DFT results

(001) Co2SbAsSe2 surface [P21], film thickness 11.6 Å by DFT-LDA (remark: doubtful: it includes the strain energy of another functional's geometry) -> surface energy 1.37 J/m2
(11-20) Y3In2N5 surface [R-3m], film thickness 5.2 Å by r2SCAN meta-GGA -> surface energy 2.29 J/m2
(11-20) Al2CS surface [P3m1], film thickness 8.6 Å by PET-MAD-S 1.6+D3(BJ) (machine-learned potential) -> surface energy 1.41 J/m2
(010) ordered In0.25Ga0.75As0.75Sb0.25 surface [Cm], film thickness 8.3 Å by DFT (PBEsol) -> surface energy 0.54 J/m2
Li9Al4 [C2/m], (001) surface, 15.5 Å film by DFT (PBEsol) -> surface energy 0.75 J/m2
(11-20) ordered Ga0.5Al0.5P surface [P3m1], film thickness 7.7 Å by r2SCAN meta-GGA -> surface energy 0.87 J/m2
(11-20) ordered In0.75Al0.25N surface [P3m1], film thickness 5.1 Å by DFT (PBEsol) -> surface energy 1.51 J/m2
rock-salt LiBr [Fm-3m], (001) surface, 16.2 Å film by PET-OMat-S (machine-learned potential) -> surface energy 0.09 J/m2